First-principles data

Crystal	Symmetry	Case	Theory	Remark	Result
NaBiHfTiO6	F-43m, no. 216	-	MACE-MPA-0 (machine-learned potential)	without LO-TO splitting	highest Γ-point phonon frequency 855 1/cm
WZrS4	C2	-	MACE-MPA-0 (machine-learned potential)	-	atomic volume 27.6 Å3/atom
K2BiCPO7	P21/m, no. 11	uniaxial strain ε = +1.5% along [100]	optB88-vdW	doubtful	harmonic mean of the directional hole effective masses 1.492 m_e
Au2CuInSn	P3m1, no. 156	-3% (11-20) biaxial strain	r2SCAN	-	computed Eg 0.00 eV
PdAuSn2	P-3m1, no. 164	uniaxial strain ε = +1% along [0001]	PBEsol	-	density of states within about 0.2 eV of the Fermi energy 0.332 states/eV per atom; Fermi velocity averaged over the Fermi surface 9.953 10⁵ m/s; strain energy 0.566 meV per atom; axial stress under uniaxial loading (tensile positive) 1.024 GPa
calcite-type gallium borate	-	+2.4% biaxial strain in (0001), no Poisson relaxation	r2SCAN	-	average distance from each atom to its closest neighbor 1.520 angstrom; shortest Ga–neighbor distance in the first coordination shell 2.037 angstrom; longest Ga–neighbour distance in the first coordination sphere 2.037 angstrom
LiNb2AgO6	R32, no. 155	+2% uniaxial deformation along [0001], cell otherwise fixed	PBEsol	-	average distance from each atom to its closest neighbor 2.033 angstrom; shortest Nb–neighbor distance in the first coordination shell 1.990 angstrom; longest Nb–neighbour distance in the first coordination sphere 2.004 angstrom
Cu2InGaO4	P-3m1, no. 164	+2.4% (0001) biaxial strain	HSE06	-	computed Eg^dir 2.641 eV